the gas-phase dissociative electron attachment e⁻ + c-C4H7F → C4H7 (SMILES [CH]1CCC1) + F⁻, parent molecule: fluorocyclobutane by CCSD(T)//ωB97X-D3(BJ) (remark: not checked against measurements) -> thermochemical threshold energy at 0 K 1.62 eV
pristine tungsten (110) substrate, surface W atom (bonded to 10 W, and to O of the adsorbate; 0.1 Å above the adsorbate-free surface's top heavy atom) beside reacted W(CO)6 (split into C5O5W (on W) and CO (on W)), coverage 0.88 per nm² by r2SCAN on r2SCAN+rVV10 geometries (remark: other products may be lower) -> Bader charge of W (ground state) 0.25 e, Bader charge of W (with the core hole, counting its charge) -0.30 e